Simulation summary

PET-OMat-S (machine-learned potential) predicts that alpha-cristobalite GeO2 [P41212] (+2.4% biaxial strain in the (001) plane, other dimensions held) has a lowest optical-branch frequency at the BZ center (negative for an imaginary mode) of 53.35 cm⁻¹.
revPBE+D3(BJ) gives coloradoite (HgTe) (uniaxial [001] strain of +0.8%) a lowest optical-branch frequency at the BZ center (negative for an imaginary mode) of 114.6 cm⁻¹.
PBE+D3(BJ) gives zinc blende CuCl [F-43m] (-1.5% (110) biaxial strain) a lowest optical-branch frequency at the BZ center (negative for an imaginary mode) of 161.1 cm⁻¹.
MACE-MPA-0 (machine-learned potential) gives rhombohedral GeSn9 [R3m] a lowest optical-branch frequency at the BZ center (negative for an imaginary mode) of 19.78 cm⁻¹.
GGA-PBEsol gives cubic Au3Pb [Fm-3m] a lowest optical-branch frequency at the BZ center (negative for an imaginary mode) of 73.53 cm⁻¹.
GGA-PBE gives tetragonal SnGeSi6 [P-42m] (1 GPa) a lowest optical-branch frequency at the BZ center (negative for an imaginary mode) of 77.88 cm⁻¹.
SevenNet-l3i5 (machine-learned potential) predicts that rhombohedral Y4AlN5 [R-3m] has a lowest optical-branch frequency at the BZ center (negative for an imaginary mode) of 80.25 cm⁻¹.
PET-MAD-S 1.6 (machine-learned potential) gives La2O3 [P-3m1] (-1.2% biaxial strain in the (10-10) plane) a lowest optical-branch frequency at the BZ center (negative for an imaginary mode) of 91.56 cm⁻¹.
MACE-MPA-0 (machine-learned potential) gives L12 TiPt3 [Pm-3m] (-1.2% (001) biaxial strain) a lowest optical-branch frequency at the BZ center (negative for an imaginary mode) of 115.3 cm⁻¹.
PET-MAD-S 1.6 (machine-learned potential) gives hexagonal Hf3P2S3 [P-62m] a lowest optical-branch frequency at the BZ center (negative for an imaginary mode) of 51.39 cm⁻¹.
optB88-vdW gives orthorhombic NbSi [Cmmm] a lowest optical-branch frequency at the BZ center (negative for an imaginary mode) of -90.18 cm⁻¹.
EAM (force field) gives Co2PtNi [Cmmm] a lowest optical-branch frequency at the BZ center (negative for an imaginary mode) of 98.90 cm⁻¹.
DFT-LDA predicts that trigonal Pb6S5Se [P-3m1] has a lowest optical-branch frequency at the BZ center (negative for an imaginary mode) of 30.28 cm⁻¹.
GGA-PBEsol predicts that tetragonal BaSrH4 [P4/mmm] has a lowest optical-branch frequency at the BZ center (negative for an imaginary mode) of 92.46 cm⁻¹.
CHGNet 0.3.0+D3(BJ) (machine-learned potential) predicts that a two-dimensional crystal of MoTe2 (in-plane uniaxial ε = -1.6%, ⊥ shortest lattice translation) has a lowest optical-branch frequency at the BZ center (negative for an imaginary mode) of 95.34 cm⁻¹.
SevenNet-0 (machine-learned potential) predicts that monoclinic GeSi3 [P2/m] ((100) in-plane biaxial strain of -2.4%, no out-of-plane cell relaxation) has a lowest optical-branch frequency at the BZ center (negative for an imaginary mode) of 99.43 cm⁻¹.
PBEsol+U predicts that rhombohedral MgInAlO4 [R3m] has a lowest optical-branch frequency at the BZ center (negative for an imaginary mode) of 117.6 cm⁻¹.
PET-OMAD-S (machine-learned potential) gives hexagonal Ag6CSe [P-6m2] a lowest optical-branch frequency at the BZ center (negative for an imaginary mode) of -220.1 cm⁻¹.
SevenNet-l3i5 (machine-learned potential) predicts that monoclinic TiTaMoSi6 [P2] has a lowest optical-branch frequency at the BZ center (negative for an imaginary mode) of 106.7 cm⁻¹.
SevenNet-l3i5 (machine-learned potential) predicts that PtPdSi [P-62m] (-1% biaxial strain in the (0001) plane) has a lowest optical-branch frequency at the BZ center (negative for an imaginary mode) of 37.65 cm⁻¹.
Stillinger-Weber (force field) gives Cd3S2Te [P3m1] (-3% biaxial strain in the (0001) plane) a lowest optical-branch frequency at the BZ center (negative for an imaginary mode) of 57.94 cm⁻¹.
PET-OMat-S (machine-learned potential) gives CdNiS2 [R3m] a lowest optical-branch frequency at the BZ center (negative for an imaginary mode) of 54.88 cm⁻¹.
MACE-MPA-0 (machine-learned potential) gives cubic Li3Ag [Fm-3m] (+0.8% (001) biaxial strain) a lowest optical-branch frequency at the BZ center (negative for an imaginary mode) of 148.9 cm⁻¹.
GGA-PBE predicts that C [Fd-3m] (-1.5% biaxial strain in the (001) plane) has a lowest optical-branch frequency at the BZ center (negative for an imaginary mode) of 1317 cm⁻¹, an orientationally averaged electronic relative permittivity ε_r,∞ of 5.820, an orientationally averaged refractive index in the long-wavelength limit of 2.412 and an optical birefringence (extraordinary minus ordinary) of 0.044. In experiments on unstrained C (diamond, Fd-3m), the electronic permittivity is 5.66 (square of refractive index) and the refractive index is 2.417 (average index). In experiments on unstrained C (graphite, P63/mmc), the size of the birefringence is 0.5 (single crystal).
MACE-MPA-0 (machine-learned potential) gives orthorhombic Pb2Ge2SeTe3 [Pmmm] a lowest optical-branch frequency at the BZ center (negative for an imaginary mode) of -132.1 cm⁻¹.
PET-OMat-S (machine-learned potential) predicts that tetragonal YScN2 [P4/mmm] has a lowest optical-branch frequency at the BZ center (negative for an imaginary mode) of -116.5 cm⁻¹.
GGA-PBEsol predicts that tetragonal K2BrI [P4/mmm] has a lowest optical-branch frequency at the BZ center (negative for an imaginary mode) of 33.60 cm⁻¹ and an orientationally averaged electronic relative permittivity ε_r,∞ of 2.775.
vdW-DF-cx gives orthorhombic BN [Fmm2] (uniaxial [010] strain of -1%) a lowest optical-branch frequency at the BZ center (negative for an imaginary mode) of 700.6 cm⁻¹.
PET-OMat-S (machine-learned potential) predicts that orthorhombic HfZr3O8 [Pmm2] ((010) in-plane biaxial strain of +3%, no out-of-plane cell relaxation) has a lowest optical-branch frequency at the BZ center (negative for an imaginary mode) of -62.78 cm⁻¹.
PET-OMat-S (machine-learned potential) predicts that In2Cu [Fm-3m] (+1.6% uniaxial strain along [001], other dimensions held) has a lowest optical-branch frequency at the BZ center (negative for an imaginary mode) of 102.4 cm⁻¹.
PBE+D3(BJ) predicts that CdCl2 [R-3m] (-1% uniaxial strain along [11-20]) has a lowest optical-branch frequency at the BZ center (negative for an imaginary mode) of 126.2 cm⁻¹, an orientationally averaged electronic relative permittivity ε_r,∞ of 3.473 and an orientationally averaged refractive index in the long-wavelength limit of 1.863. When unstrained CdCl2 (R-3m) is measured, the refractive index is 1.714 (at 589 nm, least principal value).
MACE-MPA-0 (machine-learned potential) gives cubic Ni4TiPbO8 [F-43m] (remark: not the ground state) a lowest optical-branch frequency at the BZ center (negative for an imaginary mode) of 108.3 cm⁻¹.